{"formula": "Ni2S", "sg": "Cmcm", "xc": "r²SCAN+rVV10", "volume [Å³ per atom]": 14.0}
{"formula": "Cu2InNiF8", "sg": "Cmmm", "xc": "r²SCAN+rVV10", "remark": "doubtful: it includes the strain energy of another functional's geometry", "formation energy [eV per atom]": -2.16}
{"formula": "LaCaNaBr6", "sg": "P3, #143", "xc": "PET-MAD-S 1.6 (machine-learned potential)", "elastic constant C44 [GPa]": 22.30, "Poisson's ratio (Hill average)": 0.311, "longitudinal speed of sound in a polycrystal [km/s]": 3.566, "transverse speed of sound in a polycrystal [km/s]": 1.866, "elastic Debye temperature [K]": 204.2}
{"formula": "Ga6Sr4O12S", "sg": "I-43m, #217", "xc": "LDA", "remark": "doubtful: it includes the strain energy of another functional's geometry", "formation energy [eV per atom]": -2.37}
{"formula": "SrHfS3", "sg": "I4/mcm", "xc": "LDA", "volume [Å³ per atom]": 22.2}
{"formula": "In2Se5", "sg": "Cc, #9", "case": "uniaxial [100] strain of -1%", "xc": "rev-vdW-DF2", "calculated band gap [eV]": 0.88}
{"formula": "ReW3S8", "sg": "P-6m2, #187", "xc": "r²SCAN", "density of states within about 0.4 eV of the Fermi level [states/eV per atom]": 0.265}
{"formula": "HfTiPd2Ge4", "sg": "P4mm", "xc": "HISS", "bulk modulus [GPa]": 136}